DFT results

| Compound | Symmetry | Method | Elastic constant C44 [GPa] | Poisson's ratio (Hill average) | Longitudinal speed of sound in a polycrystal [km/s] | Transverse speed of sound in a polycrystal [km/s] | Elastic Debye temperature [K] |
|---|---|---|---|---|---|---|---|
| YRh3B2 | No. 191 | SevenNet-0 (machine-learned potential) | 77.74 | 0.350 | 5.855 | 2.812 | 396.2 |